C_3≡C• dangling bond near the interface of SiO₂ on diamond(111), 0.9 Å into the diamond from interface 1 | TASK (remark: one site in one model; the same calculation in HSE06 failed its lab check on Si and SiC) | transition level above valence band of diamond (0/-1): 2.39 eV